DFT results

crystal & case & method & remark & result \\
\hline
In-Ga-Zn oxide (amorphous, 1:3:2 metal atomic ratio) & Zn atom (neighbours O at 1.96, 1.97, 1.98 and 2.04 Å; nearest metal Zn at 3.08 Å), defect-free, quenched sample 7 & r2SCAN ΔSCF & not checked against measurements; a learned potential made the glass & core-electron binding energy shift ΔCEBE of Zn 2p from the Zn mean in the defect-free film -0.01 eV \\
a-GaZnO (Ga:Zn = 1:2) & Zn atom (with a share of the trapped electrons; neighbours O at 1.95 and 2.09 Å; nearest metal Ga at 2.49 Å; 1.45 Å from the defect) at an O vacancy (charge 0; the missing O was bonded to 1 Ga and 2 Zn; nearest metals Zn at 1.4 Å, Ga at 1.5 Å, Zn at 2.2 Å, Ga at 3.2 Å and Ga at 3.5 Å) & HSE06 ΔSCF on r2SCAN geometries & not checked against measurements; a learned potential made the glass & core-electron binding energy shift ΔCEBE of Zn 2p from the Zn mean in the defect-free film 0.36 eV \\
amorphous InGaZnO4 (cooled at 270 K/ps) & Zn atom (neighbours O at 1.87, 2.10, 2.21 and 2.30 Å; H at 1.67 Å; nearest metal Zn at 2.62 Å; 1.67 Å from the defect) at interstitial H (charge -1; as H on metal; nearest metals Zn at 1.7 Å, Zn at 1.7 Å, Zn at 2.4 Å, Zn at 2.5 Å and Zn at 3.0 Å) & r2SCAN ΔSCF & not checked against measurements; a learned potential made the glass; usually not the lowest form at this charge; without the cell's charged background, about 0.2 eV higher per unit of positive charge & core-electron binding energy shift ΔCEBE of Zn 2p from the Zn mean in the defect-free film -0.17 eV \\
In-Ga-Zn oxide (amorphous, 2:1:3 metal atomic ratio) & Zn atom (with a share of the trapped electrons; neighbours O at 1.93, 2.03 and 2.17 Å; nearest metal Zn at 2.41 Å; 2.7 Å from the defect) at interstitial H (charge -1; as a hydroxyl; nearest metals Zn at 2.3 Å, Zn at 2.4 Å, Zn at 2.5 Å, In at 2.5 Å and Zn at 2.7 Å) & r2SCAN ΔSCF & not checked against measurements; a learned potential made the glass; it may ionize in a larger cell; metals trap two of the electrons, and in HSE06 such forms are almost never as stable as charge +1; includes a lasting rearrangement of the glass; without the cell's charged background, about 0.2 eV higher per unit of positive charge & core-electron binding energy shift ΔCEBE of Zn 2p from the Zn mean in the defect-free film -0.15 eV \\
In-Ga-Zn oxide (amorphous, 4:2:3 metal atomic ratio) & Zn atom (neighbours O at 1.89, 1.94, 2.03 and 2.12 Å; nearest metal Zn at 2.99 Å), defect-free, quenched sample 3 & LAK ΔSCF on r2SCAN geometries & not checked against measurements; a learned potential made the glass & core-electron binding energy shift ΔCEBE of Zn 2p from the Zn mean in the defect-free film -0.09 eV \\
ZnO & Zn-site vanadium, charge +3, atom: Zn with 4 O at 1.92 to 2.23 Å, 3.3 Å from the defect & r2SCAN ΔSCF & such values missed their lab check, which had only other elements & Zn 2p core-electron binding energy shift (ΔCEBE) relative to the pristine lattice 1.51 eV; initial-state Zn 2p binding-energy shift with respect to the pristine crystal 1.59 eV; final-state contribution to the Zn 2p core-level shift relative to the perfect crystal -0.08 eV \\
amorphous Al$_2$O$_3$/amorphous InGa$_3$Zn$_2$O$_8$ heterostructure & Zn atom (bonded to 4 O at 1.90 to 2.08 Å; 3.9 Å into the amorphous InGa3Zn2O8 from the interface) in a stack & PBEsol ΔSCF on HSE06 geometries & atoms' shifts narrowly missed their lab check; one small model of the interface & E$_B$ − ⟨E$_B$⟩ for Zn 2p (average taken inside the amorphous InGa$_3$Zn$_2$O$_8$) 0.41 eV; Zn 2p binding energy shift without final-state screening, measured from the average line inside the amorphous InGa$_3$Zn$_2$O$_8$ 0.46 eV; final-state term of ΔE$_B$(Zn 2p) relative to the mean line inside the a-InGa$_3$Zn$_2$O$_8$ -0.05 eV \\
amorphous HfO$_2$/amorphous InGaZnO$_4$ heterostructure & Zn atom (bonded to 4 O at 1.93 to 2.16 Å; 2.2 Å from the defect's centre; 6.8 Å into the amorphous InGaZnO4 from the interface) at an O vacancy (charge 0; 6.5 Å into the amorphous InGaZnO4 from the interface) in a stack & r2SCAN ΔSCF on HSE06 geometries & atoms' shifts narrowly missed their lab check; one small model of the interface & Zn 2p binding energy shift relative to the average inside the defect-free amorphous InGaZnO$_4$ 0.42 eV \\
In-Ga-Zn oxide (amorphous, 2:1:1 metal atomic ratio) & random atom, defect-free & HSE06 ΔSCF on r2SCAN geometries & not checked against measurements; a learned potential made the glass & average Zn 2p chemical shift from the mean zinc binding energy in the defect-free film (14 sites) -0.11 eV; Zn 2p core-level binding energy shift relative to the Zn average in the defect-free film (minimum over 14 sites) -0.49 eV; shift in Zn 2p core-electron binding energy (ΔCEBE) from the Zn average of the film without defects, maximum of 14 sites 0.47 eV; intersite spread in the chemical shift of the Zn 2p photoelectron binding energy (1σ, 14 sites) 0.28 eV \\
In-Ga-Zn oxide (amorphous, 1:1:2 metal atomic ratio) & nearest metal to an H on metal at interstitial H (charge -1) & r2SCAN ΔSCF & not checked against measurements; a learned potential made the glass; without the cell's charged background, about 0.2 eV higher per unit of positive charge; some sites include a lasting rearrangement of the glass; most sites probably have a lower form & Zn 2p core-level shift (CLS) from the mean Zn 2p binding energy of the defect-free film, averaged over the 9 sites with 3 O and 1 H nearest neighbours 0.15 eV; Zn 2p core-level shift (CLS) from the mean Zn 2p binding energy of the defect-free film, averaged over the 4 sites with 4 O and 1 H nearest neighbours -0.10 eV \\
a-InZnO (In:Zn = 1:5) & metal atom (of those within 4 Å) whose 1s level changes most at an O vacancy (charge +2) & HSE06 ΔSCF on r2SCAN geometries & not checked against measurements; a learned potential made the glass; without the cell's charged background, about 0.2 eV higher per unit of positive charge; some sites include a lasting rearrangement of the glass & average Zn 2p binding energy shift for 7 sites occupied by Zn, with respect to the Zn average in the defect-free film 0.58 eV; Zn 2p binding energy minus its mean value in the defect-free film (minimum over 7 Zn sites) -0.07 eV; shift in Zn 2p core-electron binding energy (ΔCEBE) from the Zn average of the film without defects, maximum of 7 zinc sites 1.02 eV \\
amorphous SiO$_2$/amorphous InGaZnO$_4$ heterostructure & Zn atom (bonded to 4 O at 1.86 to 2.17 Å; 4.3 Å from the defect's centre; 1.3 Å into the amorphous InGaZnO4 from the interface) at an O vacancy with added H (charge +3; 1.2 Å into the amorphous InGaZnO4 from the interface) in a stack & r2SCAN ΔSCF on HSE06 geometries & atoms' shifts narrowly missed their lab check; one small model of the interface; includes a wider rearrangement of the stack; atoms move off their sites; the passivant doesn't stay bonded at the defect & XPS binding-energy shift of Zn 2p from the same atom's defect-free value 1.12 eV \\
a-InZnO (In:Zn = 1:1) & Zn atom (neighbours O at 1.96, 1.97, 2.03, 2.09 and 2.35 Å; nearest metal Zn at 2.95 Å; 2.41 Å from the defect) at interstitial H (charge +1; as a hydroxyl; nearest metals Zn at 2.2 Å, Zn at 2.4 Å, Zn at 2.5 Å, In at 2.6 Å and In at 2.7 Å) & LAK ΔSCF on r2SCAN geometries & not checked against measurements; a learned potential made the glass; includes a lasting rearrangement of the glass; without the cell's charged background, about 0.2 eV higher per unit of positive charge & core-electron binding energy shift ΔCEBE of Zn 2p from the Zn mean in the defect-free film -0.20 eV \\
In-Ga-Zn oxide (amorphous, 2:1:2 metal atomic ratio) & Zn atom (neighbours O at 1.91, 1.99, 1.99 and 2.01 Å; nearest metal Zn at 2.83 Å; 3.65 Å from the defect) at interstitial H (charge +1; as a hydroxyl; nearest metals Zn at 2.5 Å, Zn at 2.5 Å, Zn at 2.5 Å, In at 2.6 Å and In at 2.7 Å) & LAK ΔSCF on r2SCAN geometries & not checked against measurements; a learned potential made the glass; the structure isn't a minimum in HSE06; without the cell's charged background, about 0.2 eV higher per unit of positive charge & core-electron binding energy shift ΔCEBE of Zn 2p from the Zn mean in the defect-free film -0.09 eV \\
amorphous In-Ga-Zn oxide (In:Ga:Zn = 2:2:1) & Zn atom (neighbours O at 1.89, 1.95, 1.98 and 2.22 Å; nearest metal In at 3.14 Å), defect-free, quenched sample 2 & LAK ΔSCF on r2SCAN geometries & not checked against measurements; a learned potential made the glass & core-electron binding energy shift ΔCEBE of Zn 2p from the Zn mean in the defect-free film -0.17 eV \\
In-Ga-Zn oxide (amorphous, 1:3:6 metal atomic ratio) & Zn atom (neighbours O at 1.95, 2.03, 2.09, 2.09 and 2.21 Å; nearest metal Zn at 2.67 Å; 2.82 Å from the defect) at interstitial H (charge +1; as a hydroxyl; nearest metals Zn at 2.4 Å, Zn at 2.5 Å, Zn at 2.6 Å, Zn at 2.8 Å and Zn at 2.9 Å) & LAK ΔSCF on r2SCAN geometries & not checked against measurements; a learned potential made the glass; includes a lasting rearrangement of the glass; without the cell's charged background, about 0.2 eV higher per unit of positive charge & core-electron binding energy shift ΔCEBE of Zn 2p from the Zn mean in the defect-free film -0.23 eV \\